Calculated properties

1. tetragonal BiBa5As2 (No. 140): r2SCAN+rVV10 degree of transport spin polarisation 96 %
2. monoclinic Hg2Rb5F12 (No. 12): r2SCAN degree of transport spin polarisation -100 %
3. tetragonal UNI (No. 129): r2SCAN+rVV10 degree of transport spin polarisation 100 %
4. rhombohedral VPu3Li3S8 (No. 166): r2SCAN degree of transport spin polarisation 100 %
5. orthorhombic Pa2CsS5 (No. 71): r2SCAN+rVV10 degree of transport spin polarisation 100 %
6. monoclinic VPuCsS4 (No. 11): r2SCAN+rVV10 degree of transport spin polarisation 100 %
7. tetragonal SnCrO4 (No. 119): r2SCAN+U degree of transport spin polarisation 100 %
8. monoclinic AmTl5S4 (No. 12): r2SCAN+rVV10 degree of transport spin polarisation 100 %
9. rhombohedral URbSeS (No. 160): r2SCAN+rVV10 degree of transport spin polarisation 100 %
10. Am2O2I (C2/m): r2SCAN degree of transport spin polarisation 100 %
11. monoclinic PuPa2S6 (No. 12): r2SCAN+rVV10 degree of transport spin polarisation 100 %
12. Rb3Pt2O6 (R-3): r2SCAN degree of transport spin polarisation -100 %
13. trigonal PtRbTeO6 (No. 149): r2SCAN degree of transport spin polarisation -100 %
14. tetragonal Eu2CaAsBr3 (No. 123): r2SCAN+rVV10 degree of transport spin polarisation 100 %
15. monoclinic U2MnRb2Se6 (No. 12): r2SCAN+rVV10 degree of transport spin polarisation 100 %
16. trigonal MnLiCs2Br6 (No. 164): r2SCAN+U+rVV10 degree of transport spin polarisation 100 %
17. tetragonal FeSr2O3S (No. 129): r2SCAN degree of transport spin polarisation 86 %
18. monoclinic U2AgK3S6 (No. 12): r2SCAN+rVV10 degree of transport spin polarisation 100 %
19. tetragonal CrFr2Br4 (No. 139): r2SCAN+U+rVV10 degree of transport spin polarisation 100 %
20. Cs3Ce3SnS8 (R-3m): r2SCAN+rVV10 degree of transport spin polarisation -42 %
21. rhombohedral MnNiS3 (No. 148): r2SCAN degree of transport spin polarisation 9 %
22. Tl2ZnV3F12 (C2/m): r2SCAN+U degree of transport spin polarisation 100 %
23. triclinic C10H8AgN2O10V4 (No. 2): r2SCAN+rVV10 degree of transport spin polarisation 100 %
24. monoclinic RbCs2P2 (No. 15): r2SCAN+rVV10 degree of transport spin polarisation -100 %